Calculated properties

Compound, System, Theory, Remark, Result
rhodium (100) surface with adsorbed AlF, supercell area of 1.16 nm², RPBE//rev-vdW-DF2, not checked against measurements, mean adsorption energy per adsorbate (negative if bound) (12.0 per nm²) -3.15 eV; mean adsorption energy per adsorbate (negative if bound) (13.8 per nm²) -3.00 eV
CH3 overlayer on the Al/Cu-terminated θ-CuAl2(101) surface, supercell area of 1.41 nm², RPBE//rev-vdW-DF2, not checked against measurements; at best metastable in rev-vdW-DF2, mean adsorption energy per adsorbate (negative if bound) (8.5 per nm²) -1.35 eV; mean adsorption energy per adsorbate (negative if bound) (9.9 per nm²) -1.19 eV
an adlayer of CH3 on Al-terminated D023-ZrAl3(110), 1.47 nm² cell, RPBE//rev-vdW-DF2, not checked against measurements, mean adsorption energy per adsorbate (negative if bound) (0.7 per nm²) -1.84 eV; mean adsorption energy per adsorbate (negative if bound) (2.7 per nm²) -1.82 eV; mean adsorption energy per adsorbate (negative if bound) (4.1 per nm²) -1.75 eV; mean adsorption energy per adsorbate (negative if bound) (8.2 per nm²) -1.45 eV; mean adsorption energy per adsorbate (negative if bound) (9.5 per nm²) -1.32 eV